Simulation summary

## the gas-phase dissociation WSCl3⁻ → WSCl2 + Cl⁻
ωB97M-V//ωB97X-D3(BJ) results
remark: not checked against measurements; a ground state's spin is unsure
D(0 K): 2.81 eV

## the reaction cyclo[CH(O)CH2CHCHCHCH2CH2CH]* → cyclo[CH(O)CH2CHCHCHCHCH2CH]* + H* on Cu(111)
RPBE//rev-vdW-DF2 results
forward activation barrier from the adsorbed reactant: 0.79 eV

## amorphous phase of Si4O5N2, one N2 molecule, at one cell's bottleneck, in a ring of 6 Si, 1 N and 5 O atoms, centred 1.98 Å from the nearest atom of the undisturbed glass, closest contact N to O 2.49 Å, at the transition state
r2SCAN+rVV10 results
remark: a learned potential made the glass
highest harmonic frequency of the guest (host atoms fixed): 2460 1/cm
2nd highest harmonic eigenfrequency of the guest with the glass immobilised: 350 1/cm
harmonic wavenumber ν̃ of the 3rd highest guest mode in a rigid glass matrix: 310 1/cm
4th highest harmonic vibrational wavenumber of the guest in the rigid glass: 250 1/cm
5th highest harmonic vibrational wavenumber of the guest in the rigid glass: 210 1/cm

## F⁻-induced Ge–O bond scission in the GeO2 model cluster GeCl(OH)2-OGeH3 in water, 3 further explicit waters, etchant at 1 mol/L, an alternative to the lowest path found, associative path
ωB97M-V/C-PCM//B3LYP-D4 results
remark: this method missed its lab check
largest free energy barrier at 25 °C measured from the reactants or any preceding minimum: 82.4 kJ/mol